Calculated properties

Task: estimate the r2SCAN+rVV10 result for Cd4Pb2Se5Te (P3m1, trigonal) (external pressure of 0.5 GPa).
Answer: volume 32.1 Å³/atom

Task: estimate the AM05 result for Ga2Al2P3Bi (P3m1).
Answer: density of states within about 0.2 eV of the Fermi level 0.146 states/eV per atom

Q: What does DFT-HSE06 give for HfTi2SiO8 (Cmm2, orthorhombic)?
A: The lattice constant a is 6.391 Å, the lattice constant b is 6.458 Å, the lattice constant c is 5.923 Å, the density is 5.845 g/cm³, the mean distance to the nearest neighbour is 1.867 Å and the shortest distance from Ti to its first shell of neighbours is 1.919 Å.

Q: What does DFT-r2SCAN give for IrRu2 (Immm, orthorhombic)?
A: The density is 15.88 g/cm³, the mean distance to the nearest neighbour is 2.676 Å, the lattice constant a is 2.689 Å, the lattice constant b is 3.801 Å, the lattice constant c is 8.072 Å and the mean distance from the Ru site to its 12 nearest neighbours is 2.688 Å.